DFT results

## Pd2AuAl3 [P4/mmm]
r2SCAN meta-GGA results
Pd 4d orbital occupancy per atom: 9.4
occupied Pd 4d band center relative to the Fermi level: -4.24 eV
Au 5d orbital occupancy per atom: 9.6
occupied Au 5d band center relative to the Fermi level: -6.07 eV
Al 3p orbital occupancy per atom: 2.3
occupied Al 3p band center relative to the Fermi level: -4.64 eV

## Y2ZrRh3 [P-3m1]
r2SCAN meta-GGA results
ρλ figure of merit along the worst transport axis: 14.4 ×10⁻¹⁶ Ω m²